| formula | system | functional | remark | coverage-induced shift of the transition-state energy from its clean-surface value, both relative to the gas phase [eV] |
|---|---|---|---|---|
| formation of 2 NH2* from N2H4* on Ru(0001) with acac preadsorbed at an areal density of 1.9 nm⁻² | 1.59 nm² cell, acac: acetylacetonate | RPBE//rev-vdW-DF2 | the clean surface's cell may differ in width | -0.04 |
| H2* → 2 H* on EtCp-precovered Rh(111) (2.5 EtCp/nm²) | simulation cell of 1.57 nm² in the surface plane | rev-vdW-DF2 | this method missed its lab check on clean surfaces' barriers; it binds differently on the clean surface; the clean surface's cell may differ in width | 0.40 |
| reaction Mo((CH3)3CN)2(N(CH3)2)2* → Mo(CH3C(CH2)(CH3)N)((CH3)3CN)(N(CH3)2)2* + H* on Mo(110) precovered with 9.1 NH per nm² | simulation cell of 1.75 nm² in the surface plane | optB88-vdW//rev-vdW-DF2 | the same calculation in rev-vdW-DF2 missed its lab check on clean surfaces' barriers; the layer rearranges into a higher form than its reference, and a lower one may exist; getting through the layer probably has a higher barrier; it binds differently on the clean surface | 3.26 |
| the reaction Ni(Me-amd)* → Ni* + Me-amd* on Al/Ni-terminated NiAl(110) precovered with 5.3 Al(CH3) per nm² | 0.94 nm² cell, Me-amd: N,N'-dimethylacetamidinate | r2SCAN+rVV10//rev-vdW-DF2 | the same calculation in rev-vdW-DF2 missed its lab check on clean surfaces' barriers; the saddle has no imaginary mode on a rigid slab | 0.27 |
| dissociation of MoF6* into MoF5* and F* on the Si-terminated (112) surface of tetragonal MoSi2 precovered with 9.7 F atoms/nm² | simulation cell of 1.24 nm² in the surface plane | RPBE//rev-vdW-DF2 | the barrier may be too high, as the path starts above the reactants' lowest state; the surface itself rearranges; the layer rearranges into a higher form than its reference, and a lower one may exist; may include a further rebuilding of the surface; the clean surface's value is doubtful; the top lies below the separated reactants or products | 1.96 |
| the reaction Cu(acac)2* → Cu(acac)* + acac* on Al-terminated θ-CuAl2(001) precovered with 21.9 Cu per nm² | 1.83 nm² cell, acac: acetylacetonate | r2SCAN+rVV10//rev-vdW-DF2 | the same calculation in rev-vdW-DF2 missed its lab check on clean surfaces' barriers; the barrier may be far too high, as the path may not begin at the reactant's lowest pose; the surface itself rearranges; counts from the reactant's rearranged layer; the layer is metastable; the clean surface's value is doubtful; it binds differently on the clean surface | 0.53 |
| loss of one H atom from adsorbed SiH(CH3)3 to the Ir(111) surface, leaving Si(CH3)3* and H*, at a fluorine precoverage of 11.6 atoms per nm² | simulation cell of 1.03 nm² in the surface plane | RPBE//rev-vdW-DF2 | the clean surface's value is doubtful; it binds differently on the clean surface | -0.42 |
| the reaction TiBr4* → TiBr3* + Br* on Si-terminated C54-TiSi2(111) precovered with 10.3 Cl per nm² | 1.36 nm² cell | rev-vdW-DF2 | this method missed its lab check on clean surfaces' barriers; the layer has a lower arrangement that the search missed; the saddle has no imaginary mode on a rigid slab; the surface itself rearranges; counts from the reactant's rearranged layer; the top may be too high, as its layer is in a higher form than the reactant's; may include a further rebuilding of the surface; it binds differently on the clean surface | 1.35 |